{"formula": "V_N–2H complex near the Al2O3/GaN(0001) interface", "case": "distance from interface 1 4.1 Å, within GaN, (0001) Ga-face in contact with Al2O3", "xc": "HSE06 hybrid DFT", "remark": "one site in one model; this method missed its lab check", "isotropic Ga-69 hyperfine coupling constant of the atom with the largest spin density, charge state 0 [MHz]": 926.4}
{"formula": "an N vacancy near the interface of pseudomorphic Al0.5Ga0.5N on GaN(0001)", "case": "6.2 Å into the GaN from interface 2, the N face, (000-1), of GaN against Al0.5Ga0.5N, at a site bonded to 4 Ga", "xc": "HSE06 hybrid DFT", "remark": "one site in one model; this method missed its lab check", "isotropic Ga-69 hyperfine coupling constant of the atom with the largest spin density, charge state 0 [MHz]": 766.1}
{"formula": "V_In defect in the vicinity of the interface between Al2O3 and the As-terminated (001) surface of In0.5Ga0.5As", "case": "depth 2.3 Å in In0.5Ga0.5As from interface 2, the lower (001) In0.5Ga0.5As face, As-terminated, in contact with Al2O3, bonded to 4 As", "xc": "HSE06 hybrid DFT", "remark": "one site in one model; the defect moves or rebonds away from this site; this method missed its lab check", "isotropic Ga-69 hyperfine coupling constant of the atom with the largest spin density, charge state 0 [MHz]": 2958.7}
{"formula": "As vacancy near the As-terminated GaAs(001)/Al2O3 interface", "case": "9.4 Å into the GaAs from interface 1, the upper As-terminated (001) face of GaAs against Al2O3, at a site bonded to 4 Ga", "xc": "HSE06 hybrid DFT", "remark": "one site in one model; this method missed its lab check", "isotropic Ga-69 hyperfine coupling constant of the atom with the largest spin density, charge state +2 [MHz]": 218.7}
{"formula": "Ga_As near the HfO2/GaAs(110) interface", "case": "IF 1, upper (110) GaAs face against HfO2, depth 5.2 Å in GaAs, NN: 4 Ga", "xc": "HSE06 hybrid DFT", "remark": "one site in one model; this method missed its lab check", "isotropic Ga-69 hyperfine coupling constant of the atom with the largest spin density, charge state -1 [MHz]": -35.5}